Within LAK on r²SCAN geometries, an O atom (bonded to 1 In and 2 Ga at 1.83 to 2.19 Å) in amorphous InGaZnO4 of low density (4.75 g/cm³) (defect-free, quenched sample 8) (remark: such values missed their lab check; a learned potential made the glass) is found to have a quadrupole coupling C_Q of ¹⁷O of 4.86 MHz.